Crystal; Symmetry; System; Method; Remark; Result
otherwise clean GaN(10-10), with one In atom in the nearest like top site that isn't bonded to the site; -; reaction CH3* + H* → CH4(g) (recombinative desorption) at two bonded surface atoms (Ga-CH3 and N-H), 1.32 nm² cell; HSE06-D3(BJ)//r2SCAN+rVV10; not checked against measurements; "reaction energy ΔEr to the isolated products 1.74 eV; ΔE_rxn (adsorbed products, before desorption) 1.44 eV; energy of desorption of the gaseous product 0.30 eV"
isolated TiO2(101) slab of 6 cation layers cleaved from bulk anatase (I41/amd); -; 2×1 cell, bare faces, 1 lanthanum in place of titanium and 1 fluorine in place of oxygen per 39 Å² cell, dopants in the second cation layer; one-shot HSE06 on r2SCAN+rVV10 orbitals and geometries; the same calculation in r2SCAN+rVV10 missed its lab check; ΔE_seg referenced to the film's central layers (negative if exothermic) -0.208 eV per La
alpha-Al2O3; R-3c, rhombohedral; complex formed by the Al vacancy and a La-on-Al substitution (V_{Al}–La_{Al}), q = -3; r2SCAN; -; "Bader charge on a single O atom at 4.4 Å from the defect centre -1.65 e; Bader charge on a single O atom at 4.5 Å from the defect centre -1.64 e; Bader charge on a single O atom at 4.7 Å from the defect centre -1.61 e; Bader charge on a single Al atom at 5.1 Å from the defect centre 2.51 e"
non-crystalline Ga-Zn oxide of metal composition Ga:Zn = 1:2; -; O atom (of those within 4 Å) whose 1s level changes most at an O vacancy (charge +2); LAK on r2SCAN geometries; "such values missed their lab check; a learned potential made the glass; most sites include a lasting rearrangement of the glass"; "31-site mean of the magnitude of C_Q = eQV_zz/h for O-17 3.75 MHz; smallest absolute ¹⁷O quadrupole coupling constant C_Q among 31 sites 1.48 MHz; maximum absolute nuclear quadrupole coupling constant C_Q of oxygen-17 among 31 sites 5.98 MHz; 1σ scatter of absolute ¹⁷O C_Q values over 31 sites 1.27 MHz; ¹⁷O C_Q magnitude (mean of the 5 sites with 2 Ga and 1 Zn neighbors) 5.36 MHz; ¹⁷O C_Q magnitude (mean of the 4 sites with 2 Ga and 2 Zn neighbors) 2.93 MHz"